We ran r2SCAN on r2SCAN+rVV10 geometries on a C atom (bonded to 3 H and N; C-N 1.48 Å) of intact adsorbed Hf(NEtMe)4 on F-terminated α-cristobalite SiO2(101) (4.9 F/nm²) (adsorbate coverage of 0.61 per nm²) and found that its Bader atomic charge q(C) in the electronic ground state is 0.30 e, its q_Bader(C) with the core hole (hole charge included) is -0.81 e and its Bader electrons gained by the adsorbate upon core-hole creation (overestimates the charge transfer) is 0.10.
When an O atom (bonded to 2 Ga and 1 Zn; 3.40 Å from the defect) at an O vacancy with one H 4.2 Å away (charge -1; as H on metal; the missing O was bonded to 1 Ga and 3 Zn; the metals nearest to the vacant site are Zn at 1.4 Å, Zn at 1.4 Å, Zn at 1.6 Å, Zn at 3.4 Å and Zn at 3.4 Å) in amorphous indium gallium zinc oxide with an atomic ratio of In:Ga:Zn = 1:3:6 is calculated with DFT-r2SCAN (remark: not checked against measurements; a learned potential made the glass; metals trap two of the electrons, and in HSE06 such forms are almost never as stable as charge +1; without the cell's charged background, about 0.2 eV higher per unit of positive charge; with the core hole its sign may differ), the initial-state oxygen 1s core-electron binding energy minus its mean value in the film without defects is -0.44 eV and the defect-induced initial-state shift in the O 1s binding energy of the same atom is -0.09 eV.
When Si_{N}-Al_{Si} in beta-trisilicon tetranitride (N site with 3 Si ligands, mean bond length 1.74 Å, net spin moment 1 μB when the charge is -1 and 0 μB when it is -2) is calculated with r2SCAN + one-dimensional multiphonon theory with HSE06 coupling (remark: one charge is never the lowest (negative U); the pair isn't bound at some charges; depends on where the coupling is taken; such values missed their lab check badly, and real capture can be far faster), the direct MPE electron capture cross section at 300 K (initial charge -1) is 1.9e-19 cm².
When the reaction H2* + F* → HF* + H* on Al/Rh-terminated RhAl(110) precovered with 9.9 F per nm² (1.01 nm² cell) is calculated with optB88-vdW//rev-vdW-DF2 (remark: not checked against measurements; the surface itself rearranges; it may split as it lands; the layer rearranges into a lower form than its reference; the layer has a lower arrangement that the search missed; the search may have missed a lower arrangement of the layer; may include a further rebuilding of the surface), the reaction energy at infinite separation of the adsorbed species is 0.56 eV.
When an O atom (bonded to 3 Hf at 2.02 to 2.38 Å and 1 Zn at 2.04 Å; 1.4 Å from the defect's centre; 3.5 Å into the amorphous HfO2 from the interface) at an O vacancy (charge +2; 3.1 Å into the amorphous HfO2 from the interface) in a stack of amorphous InGaZn4O7 capped with amorphous HfO2 is calculated with HSE06 ΔSCF (remark: atoms' shifts narrowly missed their lab check; one small model of the interface; includes a wider rearrangement of the stack), the O 1s binding energy shift relative to the average inside the defect-free amorphous HfO2 is 0.95 eV.
When Ni diffusion along the Σ5 (210)[001] symmetric tilt grain boundary in fcc Rh is calculated with DFT-r2SCAN (remark: this method missed its lab check), the relative energy of substitutional Ni, referenced to the most stable Ni state there is 0.00 eV, the energy of the Ni_Rh–v_Rh pair above the most favourable Ni configuration there is 1.13 eV and the Ni interstitial(cy) energy relative to the Ni ground-state configuration there is 0.23 eV.
When polar orthorhombic (Pca21) HfO2 with Lu on 6.25% of the cation sites and compensating vacancies on 1.56% of the O sites ((111) film at -2% biaxial strain, one quasi-random Hf30Lu2O63 cell, uniform polarization reversal with oxygen crossing the cation planes, through Pbcm) is calculated with DFT-r2SCAN (remark: not checked against measurements), the polarization reversal barrier is 165.2 meV per formula unit, the energy difference between the reversed and initial states at fixed dopant positions is 8.4 meV per formula unit and the spontaneous polarization Ps (half the switched charge along c) is 67.4 μC/cm2.
When cleavage through a sheet of Mg on Cu sites in the (100) plane of Cu [Fm-3m] (3.92 Mg per nm² or 1 per 4 primitive cells of the plane, neutral cell, cut between atomic planes 1.79 Å apart) is calculated with DFT-r2SCAN, the rigid-body separation energy E_sep at a crack opening of 0.25 Å is 0.226 J m⁻², the rigid-body separation energy E_sep at a crack opening of 0.45 Å is 0.596 J m⁻², the rigid-body separation energy E_sep at a crack opening of 0.59 Å is 0.890 J m⁻², the rigid-body separation energy E_sep at a crack opening of 0.65 Å is 1.017 J m⁻², the rigid-body separation energy E_sep at a crack opening of 0.9 Å is 1.523 J m⁻² and the rigid-body separation energy E_sep at a crack opening of 1.4 Å is 2.294 J m⁻².